Computed values

| formula | symmetry | case | method | calculated Eg^dir [eV] |
|---|---|---|---|---|
| KNbO3 | Amm2 | at 5 GPa | HSE | 4.270 |